Simulation summary

At the r2SCANh level, rhombohedral strontium tin sulfide (SrSn3S4) [R3] shows an electronic part of the relative permittivity (εel) of 7.49, a lowest Γ-point optical vibrational wavenumber of 59 1/cm and a highest phonon frequency at Γ with the non-analytical term correction of 305 1/cm.